DFT results

Q: What does r²SCAN+U give for the thallium vanadium tungsten oxide TlVW$_2$O$_8$ (space group #164)?
A: The abs(m$_{spin}$) on V (SOC) is 1.50 μ_B.

Task: estimate the r²SCAN+U result for SrCeO$_2$Br (space group #36).
Answer: conduction-band density-of-states effective mass 0.38 mₑ, effective conduction band density of states (300 K) 6e+18 per cm³, CB1–CB2 separation within the CBM spin channel 0.67 eV, opposite-spin CB edge relative to the overall CB minimum 0.09 eV, m$_{dh}$* 26 mₑ and valence-band effective DOS at 300 K 3.4e+21 per cm³

Q: What does DFT-r2SCAN give for the strontium nickel copper silicide Sr$_2$Ni$_3$CuSi$_2$ (space group #156)?
A: The E$_{form}$ is -0.46 eV/atom.

Q: What does DFT-r2SCAN give for the Ca-Zn-In compound CaZn$_2$In (space group #225)?
A: The avg. Bader charge (Ca) is 1.27 e, the avg. Bader charge (Zn) is -0.47 e and the avg. Bader charge (In) is -0.33 e.

Q: What does DFT-r2SCAN give for BaNiRhSb2 (space group I-4m2)?
A: The absolute value of the nuclear quadrupole coupling constant of antimony is 210 MHz and the max. NQR freq. (Sb) is 62.6 MHz.

Task: estimate the DFT-r2SCAN result for the Mg-Pt-Zn compound MgPt$_6$Zn$_5$ (space group #71).
Answer: electric field gradient (EFG) V$_{zz}$ at magnesium nuclei -0.78 ×10²¹ V/m², electric field gradient asymmetry η at the magnesium nucleus 0.10, absolute value of the nuclear quadrupole coupling constant of magnesium 3.74 MHz and max. NQR freq. (Mg) 1.12 MHz

Task: estimate the DFT-r2SCAN result for YRuBN (space group P4/nmm).
Answer: Y 4d orbital occupancy per atom 1.6, occupied Y 4d band center relative to the Fermi level -3.83 eV, Ru 4d orbital occupancy per atom 7.2, occupied Ru 4d band center relative to the Fermi level -3.00 eV, B 2p orbital occupancy per atom 2.1 and occupied B 2p band center relative to the Fermi level -4.52 eV

Q: What does DFT-r2SCAN give for the rubidium calcium fluoride Rb$_4$CaF$_6$ (space group #167)?
A: The average Bader volume of Rb is 26.0 Å3, the average Bader volume of Ca is 11.2 Å3 and the average Bader volume of F is 17.3 Å3.